Simulation summary

r2SCAN gives PO2 (Cm, No. 8) a computed band gap of 5.22 eV.
HSE06 gives YbTlF3 (Pm-3m, No. 221) a computed band gap of 0.00 eV.